According to r2SCAN, Pb<sub>2</sub>ZrTiO<sub>6</sub> (PZT 50/50) [Fm-3m] (at 2.5 GPa) has a crystallographic density D<sub>x</sub> of 8.248 g/cm³, a mean NN distance of 2.145 Å and a minimum nearest-neighbour distance for Pb of 2.849 Å.